Calculations on a freestanding HfO$_{2}$ membrane with (001) faces and 6 cation layers, derived from the polar oIII polymorph (Pca2_1) (polar axis c, 1×2 cell, with 2 × (OH⁻ added on the positive face and H⁺ added on the negative face), doped with 1 Nb for Hf and 1 N for O per 52 Å² cell, dopants in the outermost cation layer at the polarization's negative face) with LDA on r²SCAN+rVV10 geometries (remark: not checked against measurements) yield a solution energy (taking up monoclinic NbON and giving off monoclinic HfO2) of -0.426 eV per Nb.